Formula & System & Theory & Mean Ru-O bond length [Å] & Minimum intermolecular F–C distance [Å] & Shortest intermolecular d(F···F) [Å] & Minimum intermolecular O–H distance [Å] & Minimum intermolecular Ru–F distance [Å] \\
\hline
solid Ru(1,1,1,5,5,5-hexafluoroacetylacetonate)3 & hypothetical molecular crystal, P21/c, primitive cell containing 4 f.u., structure prototype: the Cr analog & rev-vdW-DF2 & 1.995 & 2.92 & 2.69 & 2.60 & 3.96 \\